First-principles data

ZrPd5In [P4/mmm] by SG4 (remark: without LO-TO splitting) → maximum zone-center phonon frequency (no LO-TO splitting) 216 cm^-1
C4H8I4Sn [P-421c], at 4.5 GPa by rVV10 (remark: without LO-TO splitting) → maximum zone-center phonon frequency (no LO-TO splitting) 3119 cm^-1
HfFePtSi2 [I-4m2] by PET-OMat-S (machine-learned potential) (remark: without LO-TO splitting) → maximum zone-center phonon frequency (no LO-TO splitting) 543 cm^-1
Zr2TiGe2 [P4/mbm] by PET-OMAD-S (machine-learned potential) (remark: without LO-TO splitting) → maximum zone-center phonon frequency (no LO-TO splitting) 263 cm^-1